| Formula | Case | Method | Remark | Electron-impact ionization rate coefficient (Maxwellian electrons, kT = 2 eV) [m³/s] | Electron-impact ionization rate coefficient (Maxwellian electrons, kT = 3 eV) [m³/s] | Electron-impact ionization rate coefficient (Maxwellian electrons, kT = 5 eV) [m³/s] | Electron-impact ionization rate coefficient (Maxwellian electrons, kT = 10 eV) [m³/s] |
|---|---|---|---|---|---|---|---|
| gaseous V(SH) | name: (sulfanyl)vanadium | binary-encounter-Bethe (BEB) theory on Hartree-Fock orbitals with an ωB97M-V threshold | not checked against measurements; Hartree-Fock's electronic state may differ from DFT's | 1e-15 | 5.1e-15 | 2.2e-14 | 8.3e-14 |
| gaseous PHCl2 | name: dichlorophosphine | binary-encounter-Bethe (BEB) theory on Hartree-Fock orbitals with an ωB97M-V threshold | not checked against measurements | 2e-16 | 1.8e-15 | 1.3e-14 | 6.8e-14 |